Q: What does scalar-relativistic r2SCAN give for a neutral Pd atom interacting with a neutral Re atom in vacuum (lowest electronic state found, unrestricted calculation)?
A: The net number of unpaired spins (0.45 Å apart) is 3, the net number of unpaired spins (0.5 Å apart) is 3, the net number of unpaired spins (0.6 Å apart) is 5, the net number of unpaired spins (0.7 Å apart) is 5, the net number of unpaired spins (0.8 Å apart) is 3 and the net number of unpaired spins (0.9 Å apart) is 3.

Q: What does HSE06 give for technetium substituting for aluminum (TcAl) in w-AlN (most stable configuration of each charge state) (remark: not checked against measurements)?
A: The relaxation volume (charge +2, Fermi level at the valence band top) is 4.5 Å³, the relaxation volume (charge +2, Fermi level at the conduction band bottom) is 18.4 Å³, the slope of the formation energy with tensile biaxial strain in the (001) plane (charge +2, Fermi level at the valence band top) is 64 meV/% and the slope of the formation energy with tensile strain under uniaxial stress along [100] (charge +2, Fermi level at the valence band top) is 23 meV/%.

Task: estimate the ωB97M-V//PBE0-D3(BJ) result for gaseous W(C2H4)(CO)5.
Answer: ground-state spin multiplicity 1

Q: What does PBEsol at r2SCAN's lattice give for the vacancy–hydrogen complex (V_C–H_i) in 4H-SiC (space group P63mc, #186) (4H polytype, charge +1, Cs symmetry, local vibrational mode: the only one, mainly a stretch of Si-H) (remark: may depend on the cell's size and k-points; rough, as the stretch pulls hard on its neighbours)?
A: The harmonic wavenumber is 1637 cm-1.